DFT results

Calculations on NH3 on an a-SiO2 slab with a surface density of 4.1 F per nm² (molecular adsorbate, areal density 0.69 nm⁻²) with HSE06-D3//r2SCAN+rVV10 (remark: not checked against measurements; one small patch, and a learned potential made the glass; the surface is metastable, as it has a lower form) yield an energy of adsorption, negative when adsorption is favorable of -0.58 eV.